Simulation summary

| Crystal | Symmetry | Case | Method | Result |
|---|---|---|---|---|
| tetragonal Sn2GeSi | No. 115 | (001) in-plane biaxial strain of -1% | GFN1-xTB (tight binding) | energy relative to the unstrained cell 1.235 meV/atom; mean in-plane stress, positive in tension -0.704 GPa |
| monoclinic In3AsS3 | No. 8 | +3% uniaxial strain parallel to [001] | r²SCAN | energy relative to the unstrained cell 3.785 meV/atom; uniaxial stress, positive in tension 1.447 GPa |
| orthorhombic Au2KRbSeS | No. 38 | (001) in-plane biaxial strain of +0.5% | r²SCAN | energy relative to the unstrained cell 0.130 meV/atom; mean in-plane stress, positive in tension 0.137 GPa |
| trigonal SnGe (tin germanide) | No. 156 | (11-20) in-plane biaxial strain of +1.5% | AM05 | energy relative to the unstrained cell 4.300 meV/atom; mean in-plane stress, positive in tension 1.608 GPa |
| monoclinic Ir5RhSi4 (iridium rhodium silicide) | No. 12 | ε_biax = +3.6% in the (001) plane, all other strains zero | PET-OMat-S (machine-learned potential) | energy relative to the unstrained cell 61.44 meV/atom; mean in-plane stress, positive in tension 17.35 GPa |
| rhombohedral Al2In2P3As | No. 160 | (0001) in-plane biaxial strain of -1.5% | r²SCAN | energy relative to the unstrained cell 5.453 meV/atom; mean in-plane stress, positive in tension -2.511 GPa |
| tetragonal RbNaS (rubidium sodium sulfide) | No. 129 | -1% uniaxial strain parallel to [001] | LDA | energy relative to the unstrained cell 0.225 meV/atom; uniaxial stress, positive in tension -0.289 GPa |
| monoclinic AlPO4 (aluminium orthophosphate) | No. 4 | (001) in-plane biaxial strain of +1.2% | r2SCAN+D3(BJ)-ATM | energy relative to the unstrained cell 0.425 meV/atom; mean in-plane stress, positive in tension 0.414 GPa |
| monoclinic RbCsH4N2 | No. 6 | ε_biax = +3% in the (001) plane, all other strains zero | r²SCAN | energy relative to the unstrained cell 2.371 meV/atom; mean in-plane stress, positive in tension 0.625 GPa |
| hexagonal BaCaAs2 (barium calcium arsenide) | No. 187 | -1% uniaxial strain parallel to [1-100] | LDA | energy relative to the unstrained cell 0.528 meV/atom; uniaxial stress, positive in tension -0.571 GPa |
| Cd4Hg2STe5 | P3m1 | +1% biaxial strain in the (0001) plane | Stillinger-Weber (force field) | energy relative to the unstrained cell 1.694 meV/atom; mean in-plane stress, positive in tension 0.833 GPa |
| hexagonal lithium iodate | - | ε_biax = +1.6% in the (0001) plane, all other strains zero | PET-OMAD-S+D3(BJ) (machine-learned potential) | energy relative to the unstrained cell 2.827 meV/atom; mean in-plane stress, positive in tension 2.230 GPa |
| tetragonal In4GaP5 (indium gallium phosphide) | No. 82 | -4.5% uniaxial strain parallel to [100] | r²SCAN | energy relative to the unstrained cell 11.57 meV/atom; uniaxial stress, positive in tension -3.188 GPa |
| orthorhombic K2Li2TiSe4 (potassium lithium titanium selenide) | No. 21 | +2.25% [100]/[001] shear strain | PBEsol | energy relative to the unstrained cell 0.490 meV/atom; shear stress 0.266 GPa |
| Ge2Sn5Si | Cmm2 | -1.5% biaxial strain in the (001) plane | SevenNet-0 (machine-learned potential) | energy relative to the unstrained cell 3.173 meV/atom; mean in-plane stress, positive in tension -1.048 GPa |
| orthorhombic Al4CO4 (aluminium tetraoxycarbide) | No. 36 | ε_biax = +1% in the (001) plane, all other strains zero | PBEsol | energy relative to the unstrained cell 2.429 meV/atom; mean in-plane stress, positive in tension 3.064 GPa |